DFT results

According to optB88-vdW//rev-vdW-DF2, the elementary step SiIN(C(CH3)(NCH3))(CH3)* → SiI* + Me-amd* on the silicon-terminated (111) surface of NiSi2 (Me-amd: N,N'-dimethylacetamidinate) (remark: the same calculation in rev-vdW-DF2 missed its lab check; a lower path, on which other bonds change too, may exist) has an activation energy from the adsorbed reactant of 0.83 eV.
According to LAK on r2SCAN geometries, a Zn atom (bonded to 5 O; 3.59 Å from the defect) at interstitial H (charge -1; as H on metal; nearest metals In at 1.8 Å, In at 2.1 Å, In at 2.9 Å, In at 2.9 Å and In at 3.2 Å) in amorphous phase of In-Ga-Zn-O with 10:1:1 cation stoichiometry (remark: such values missed their lab check; a learned potential made the glass; usually not the lowest form at this charge) has a C_Q(⁶⁷Zn) of 22.2 MHz.
At the r2SCAN+rVV10 level, Hf0.5Zr0.5O2:Fe (6.25 cat%) in the monoclinic P21/c phase with compensating V_O on 1.56% of sites (stress-free, one quasi-random Hf15Zr15Fe2O63 cell) (remark: not checked against measurements) shows a B_VRH of 183 GPa and an arithmetic mean of the Voigt and Reuss shear moduli of 92 GPa.
At the r²SCAN level, a substitutional Te atom in tantalum metal in Im-3m, cubic shows a defect relaxation volume (216-site supercell) of 3.0 Å³, a nearest defect atom–Ta distance of 2.93 Å and a Bader charge of the Te defect atom of -1.05 e.
According to ωB97M(2)//PBE0-D3(BJ), gaseous HfEt2 has an energy of the triplet relative to the singlet of 49.8 kJ/mol.
At the r2SCAN (VASP) level, Se substituting for P at the (110) antiphase boundary in gallium(III) phosphide in F-43m, cubic (after sliding sideways from the ideal structure, charge +1) shows a Bader charge of Se at the site nearest the fault plane of -0.6 e, a minimum Se–P separation for the site nearest the fault plane of 2.330 Å, an off-center displacement of Se at the site closest to the fault plane of 0.01 Å, a QTAIM charge of Se at a site remote from the fault of -0.7 e, a distance from Se to its nearest Ga neighbor in the bulk-like region far from the fault of 2.528 Å and an off-center displacement of Se far from the fault of 0.00 Å.
At the LDA level, Y–Ti co-doped polar o-phase HfO2 (Pca2_1) with Y on 6.25% and Ti on 3.12% of cation sites, compensated by vacancies on 1.56% of O sites (stress-free, one quasi-random Hf29Y2TiO63 cell, uniform polarization reversal with the polar and spacer layers swapping roles) (remark: not checked against measurements) shows a ΔE between final and initial polarization states, E_final − E_initial, with dopants kept on their original sites of 9.8 meV per formula unit and a c-axis spontaneous polarization, half the polarization change on switching of 52.2 μC/cm².
At the ωB97X-D3(BJ) level, gaseous InMe3(thf)⁺ (doublet, cation of: trimethyl(tetrahydrofuran)indium) shows a highest spin population of a single coordinated methyl group from Hirshfeld analysis of 0.80 and a Hirshfeld spin population on the tetrahydrofuran ligand of 0.01.
According to r2SCAN+rVV10, a single Ti adatom on W(110) (unreacted with the surface) (remark: this method missed its lab check) has a −E_ads, relative to the free atom (positive for stable adsorption) of 5.14 eV.
At the r2SCAN+rVV10 level, a 3-layer stack of WSi2N4 in AbBcBbA CaAbAaC AbBcBbA stacking (sites lettered from the bottom, anions in capitals) (remark: not checked against measurements) shows an atom-averaged electrostatic potential of layer 2 minus that of layer 1 (counting from the bottom) of -125.5 mV, an areal density of electrons transferred upward from layer 1 to layer 2 of 2.70 ×10¹² cm⁻², an atom-averaged electrostatic potential of layer 3 minus that of layer 2 (counting from the bottom) of 125.5 mV and an areal density of electrons transferred upward from layer 2 to layer 3 of -2.70 ×10¹² cm⁻².
At the r2SCAN+rVV10 level, an isolated N2 molecule on unsupported graphene with a V6 pore (one hexagon removed) lined by 6 N atoms in place of C (remark: r2SCAN+rVV10 missed its lab check on the few such cases measured) shows an ETS − E_sheet − E_gas for permeation of 0.31 eV, an adsorption energy (in its physisorption well on the way in, negative if bound) of -0.176 eV, an adsorption energy (in its physisorption well on the way out, negative if bound) of -0.104 eV and a barrier to pass through the sheet from its deepest physisorption well of 0.48 eV.
According to rev-vdW-DF2, subsurface interstitial O under the Ni-terminated δ-Ni2Si(100) surface (axes b < a < c, the most weakly bound atom of an adsorbed layer of 9.6 O atoms/nm² (5 per cell), with the others left on the surface, most stable site 2.15 to 4.3 Å deep) has an O height above the topmost atoms of the clean surface of -4.59 Å, a nearest-neighbor O–Si distance of 1.77 Å, a nearest-neighbor O–Ni distance of 2.06 Å, a distance between O and its nearest O neighbour in the adsorbed layer of 5.51 Å and an AIM atomic charge q_O of -1.53 e.
At the ωB97M-V//ωB97X-D3(BJ) level, gaseous Mo(C2H4)(CO)2 (name: dicarbonyl(ethylene)molybdenum) shows a ground-state 2S + 1 value of 1.
According to DD-PBE0 + transition-state theory with r2SCAN prefactors, interstitial H in non-crystalline In-Zn oxide of metal ratio In:Zn = 1:2 (mean over sites) (remark: a learned potential made the glass; not checked against measurements; in r2SCAN it would probably ionise first at some sites; a larger cell would probably lower r2SCAN's barrier at some sites) has a log10 hopping rate [s⁻¹], easiest (lowest-Ea) H hop among metals, charge -1, 100 °C of 3.8, a log10 hopping rate [s⁻¹], easiest (lowest-Ea) H hop among metals, charge -1, 250 °C of 6.4 and a log10 hopping rate [s⁻¹], easiest (lowest-Ea) H hop among metals, charge -1, 400 °C of 7.9.
At the LAK on r2SCAN geometries level, an H atom (of a hydroxyl; nearest O at 0.970 and 2.30 Å; its O has Zn at 2.02 Å (which has 4 O), In at 2.29 Å (6 O), Zn at 2.32 Å (5 O)) at interstitial H (charge +1; as a hydroxyl; nearest metals Zn at 2.3 Å, Zn at 2.6 Å, Zn at 2.7 Å, In at 2.8 Å and In at 2.8 Å) in amorphous phase of In-Ga-Zn-O with 4:2:3 cation stoichiometry (remark: such values missed their lab check, which had only other elements; a learned potential made the glass) shows a ²H quadrupolar coupling constant (C_Q) of 0.291 MHz and a quadrupolar asymmetry of 0.08.
According to spin-polarized r2SCAN+rVV10 on geometries relaxed without spin, a shorted MFM capacitor with a Pca21 HfO2(001) ferroelectric layer and LaNiO3(001) electrodes (LaO termination) (8 cation planes thick, cubic perovskite LaNiO3 strained to fit the film, abrupt single-domain model, polarization counted from cubic fluorite) (remark: the same calculation in r2SCAN+rVV10 missed its lab check; the electrode is strained by up to 6.6%; an electrode reconstructed; includes any change in the interface's bonding) has a Φn(P away from electrode) − Φn(P toward electrode) of 0.30 eV.